{"compound": "Ga3Ni2Co", "space_group": "P4/mmm", "method": "optPBE-vdW", "remark": "doubtful: it includes the strain energy of another functional's geometry", "formation energy [eV/atom]": -0.28}
{"compound": "Al3AgMn2", "space_group": "P4/mmm", "method": "r2SCAN", "formation energy [eV/atom]": -0.23}
{"compound": "W6Se3S", "space_group": "Amm2", "method": "rev-vdW-DF2", "remark": "doubtful: it includes the strain energy of another functional's geometry", "formation energy [eV/atom]": 0.08}
{"compound": "BaSrIn", "space_group": "F-43m", "method": "r2SCAN", "formation energy [eV/atom]": -0.34}